Computed values

Compound	Symmetry	Case	Functional	d(Ni–Sn) of the most stretched bond at tensile strain ε = 10% [Å]	d(Ni–Sn) of the most stretched bond at tensile strain ε = 11.2% [Å]	d(Ni–Sn) of the most stretched bond at tensile strain ε = 12.5% [Å]
monoclinic Ni3Sn4	C2/m, #12	Ni3Sn4-type, b < c < a, β = 105°, tensile σ along [001], all other σij = 0	r2SCAN meta-GGA	3.072	3.156	3.475